DFT results

rev-vdW-DF2 predicts that Ni(CH2CHCH2)2 on Ni/Si-terminated NiSi(111) with 2.6 preadsorbed Si atoms per nm² (A = 1.16 nm²) has a minimum adsorbate–surface Ni–Si distance of 2.21 Å, a minimum adsorbate–surface C–Si distance of 1.97 Å, a r_max(Ni–C), adsorbate-internal bonds of 2.20 Å and a longest intra-adsorbate C-C bond length of 1.50 Å.